Calculated properties

Q: What does OFR2 give for intermetallic Zr₂Nb₃Cr (R3̄m)?
A: The electronic DOS in a window of about ±0.2 eV centered on the Fermi energy is 1.576 states/eV per atom.

Q: What does LAK give for vanadium phosphide (V₂P) (I4/mcm)?
A: The electronic DOS in a window of about ±0.2 eV centered on the Fermi energy is 0.804 states/eV per atom.

Q: What does WC give for intermetallic PtCuGaZn (F4̄3m) (constrained to the PtCuGaAl lattice)?
A: The electronic DOS in a window of about ±0.2 eV centered on the Fermi energy is 0.283 states/eV per atom and the avg. Fermi velocity vF is 11.16 10⁵ m/s.

Q: What does optB88-vdW give for intermetallic Hf₃Ga₂ (P4/mbm)?
A: The electronic DOS in a window of about ±0.2 eV centered on the Fermi energy is 1.062 states/eV per atom.

Task: estimate the BEEF-vdW result for VWFe4 (F-43m) (remark: doubtful).
Answer: electronic DOS in a window of about ±0.2 eV centered on the Fermi energy 1.451 states/eV per atom, spin polarization P close to the Fermi level -8.09 % and highest spin moment of any atom 1.463 Bohr magnetons

Q: What does rev-vdW-DF2 give for intermetallic VPd₂ (Immm) ((010) biaxial strain, ε = -1%)?
A: The electronic DOS in a window of about ±0.2 eV centered on the Fermi energy is 0.806 states/eV per atom and the avg. Fermi velocity vF is 4.190 10⁵ m/s.

Task: estimate the DFT-LDA result for iron cobalt germanide (FeCo₃Ge) (Cmcm).
Answer: electronic DOS in a window of about ±0.2 eV centered on the Fermi energy 1.134 states/eV per atom, spin polarization P close to the Fermi level -56.50 % and highest spin moment of any atom 2.627 Bohr magnetons

Q: What does BEEF-vdW give for Fe₂Sr₂OSe₂F₂ (I4/mmm) (spin-polarized, FM)?
A: The electronic DOS in a window of about ±0.2 eV centered on the Fermi energy is 0.413 states/eV per atom, the spin polarization P close to the Fermi level is -25.89 % and the highest spin moment of any atom is 3.372 Bohr magnetons.

Task: estimate the OFR2 result for intermetallic CuIr₇ (Fm3̄m) ((001) biaxial strain, ε = -2%) (remark: doubtful: the average over energy may be far from the value at the Fermi level itself, and can even change the other way).
Answer: electronic DOS in a window of about ±0.2 eV centered on the Fermi energy 1.290 states/eV per atom

Task: estimate the r2SCAN meta-GGA result for In₄BAs₄Sb (R3m).
Answer: electronic DOS in a window of about ±0.2 eV centered on the Fermi energy 0.066 states/eV per atom

Q: What does rev-vdW-DF2+SOC give for Pt₂SnSSe₅ (P3m1)?
A: The electronic DOS in a window of about ±0.2 eV centered on the Fermi energy is 0.165 states/eV per atom.

Q: What does r2SCAN meta-GGA give for hafnium ruthenium silicide (HfRu₅Si₄) (P4/mmm)?
A: The electronic DOS in a window of about ±0.2 eV centered on the Fermi energy is 0.278 states/eV per atom.

Q: What does HSE06 hybrid DFT give for tungsten germanide (W₂Ge) (P3̄1m)?
A: The electronic DOS in a window of about ±0.2 eV centered on the Fermi energy is 0.339 states/eV per atom.

Q: What does r2SCAN meta-GGA give for Fe4Co3Mn (Pmmm) (on the lattice of Fe4Pt3Mn)?
A: The electronic DOS in a window of about ±0.2 eV centered on the Fermi energy is 0.940 states/eV per atom, the spin polarization P close to the Fermi level is -71.32 % and the highest spin moment of any atom is 3.873 Bohr magnetons.

Q: What does mBEEF give for YLaAl4 (F-43m)?
A: The electronic DOS in a window of about ±0.2 eV centered on the Fermi energy is 0.614 states/eV per atom.

Task: estimate the DFT (PBEsol) result for tungsten manganese boride (WMn₂B₄) (Immm).
Answer: electronic DOS in a window of about ±0.2 eV centered on the Fermi energy 0.339 states/eV per atom, spin polarization P close to the Fermi level -36.13 % and highest spin moment of any atom 1.701 Bohr magnetons

Task: estimate the HSE06 hybrid DFT result for Nb8Au (I4/mmm) (-1% biaxial strain in the (001) plane).
Answer: electronic DOS in a window of about ±0.2 eV centered on the Fermi energy 0.714 states/eV per atom, strain energy 3.011 meV/atom and average in-plane stress (σxx + σyy)/2 (tensile > 0) -2.752 GPa

Q: What does DFT-LDA give for RuBaPF (P4/nmm) (ε = +2% along [100], all other strain components zero)?
A: The electronic DOS in a window of about ±0.2 eV centered on the Fermi energy is 0.333 states/eV per atom.

Q: What does DFT (PBEsol) give for NpNi2Si2 (I4/mmm) (remark: not the ground state)?
A: The electronic DOS in a window of about ±0.2 eV centered on the Fermi energy is 1.935 states/eV per atom, the spin polarization P close to the Fermi level is 56.02 % and the highest spin moment of any atom is 3.172 Bohr magnetons.

Q: What does r2SCAN meta-GGA give for Zr3TiC2Sn2 (P3m1) (+3.6% uniaxial strain along [11-20], other dimensions held)?
A: The electronic DOS in a window of about ±0.2 eV centered on the Fermi energy is 0.418 states/eV per atom, the strain energy is 15.61 meV/atom and the uniaxial tensile stress (negative in compression) is 7.810 GPa.

Q: What does HSE06 hybrid DFT give for intermetallic V₃Pd₂Pt (P4/mmm)?
A: The electronic DOS in a window of about ±0.2 eV centered on the Fermi energy is 0.525 states/eV per atom, the G_VRH is 115.3 GPa, the Hill-averaged Young's modulus is 297.8 GPa, the C11 is 494.6 GPa, the C12 is 89.42 GPa and the C13 is 141.5 GPa.

Task: estimate the rev-vdW-DF2 result for MnSe₅F (P1).
Answer: electronic DOS in a window of about ±0.2 eV centered on the Fermi energy 0.242 states/eV per atom, spin polarization P close to the Fermi level 30.07 % and highest spin moment of any atom 4.197 Bohr magnetons

Q: What does DFT-LDA give for intermetallic Fe₅CoRh₂ (I4/mmm) ((001) biaxial strain, ε = -0.75%)?
A: The electronic DOS in a window of about ±0.2 eV centered on the Fermi energy is 0.916 states/eV per atom, the spin polarization P close to the Fermi level is -40.89 %, the highest spin moment of any atom is 2.784 Bohr magnetons, the strain energy is 1.166 meV/atom and the average in-plane stress (σxx + σyy)/2 (tensile > 0) is -1.936 GPa.

Task: estimate the DFT-LDA result for Ta3ZrW2C3 (P3m1).
Answer: electronic DOS in a window of about ±0.2 eV centered on the Fermi energy 0.468 states/eV per atom

Q: What does OFR2 give for intermetallic Ti₃Sn (Pm3̄m) (+2.25% shear deformation between [110] and [001])?
A: The electronic DOS in a window of about ±0.2 eV centered on the Fermi energy is 1.325 states/eV per atom, the strain energy is 2.703 meV/atom and the stress in shear is 2.170 GPa.

Task: estimate the DFT (PBEsol) result for In (Pm3̄n).
Answer: electronic DOS in a window of about ±0.2 eV centered on the Fermi energy 0.512 states/eV per atom

Task: estimate the HSE06 hybrid DFT result for tungsten hafnium telluride (WHfTe₄) (Cm).
Answer: electronic DOS in a window of about ±0.2 eV centered on the Fermi energy 0.481 states/eV per atom

Task: estimate the rSCAN result for intermetallic Sc₂RuPd (Fm3̄m) (constrained to the Sc₂RuNi lattice).
Answer: electronic DOS in a window of about ±0.2 eV centered on the Fermi energy 0.336 states/eV per atom and avg. Fermi velocity vF 5.266 10⁵ m/s

Task: estimate the SOGGA11 result for intermetallic Zr₄Ti₂WBi (Amm2).
Answer: electronic DOS in a window of about ±0.2 eV centered on the Fermi energy 0.879 states/eV per atom

Q: What does r2SCAN-L give for Ti3NbCoAl5 (P4mm) (-3% uniaxial strain along [001])?
A: The electronic DOS in a window of about ±0.2 eV centered on the Fermi energy is 0.778 states/eV per atom.

Q: What does r2SCAN+SOC give for intermetallic Hf₅Cd₄Al (P4/mmm)?
A: The electronic DOS in a window of about ±0.2 eV centered on the Fermi energy is 0.834 states/eV per atom.

Task: estimate the DFT (PBEsol) result for intermetallic Y₂Pt₆Al (C2/m) ((001) biaxial strain, ε = +1.5%).
Answer: electronic DOS in a window of about ±0.2 eV centered on the Fermi energy 0.428 states/eV per atom, strain energy 6.834 meV/atom and average in-plane stress (σxx + σyy)/2 (tensile > 0) 4.000 GPa